Simulation summary

formula & system & method & distance from the Co atom to its nearest neighbour, C (charge +2) [Å] & displacement of the Co atom from the lattice site (charge +2) [Å] & distance from the Co atom to its nearest neighbour, Si (charge +1) [Å] & displacement of the Co atom from the lattice site (charge +1) [Å] & distance from the Co atom to its nearest neighbour, C (charge 0) [Å] & displacement of the Co atom from the lattice site (charge 0) [Å] \\
\hline
4H-SiC & substitutional cobalt on the carbon site (Co(C)), on the 2a site with 4 Si neighbours at a mean 1.89 Å & HSE06 & 2.08 & 1.37 & 2.07 & 1.22 & 2.06 & 1.60 \\